First-principles data

With DFT (PBEsol), we obtain for Nb5V5Cr2 [Pmmm] (1 + 1 superlattice) a theoretical band gap of 0.00 eV.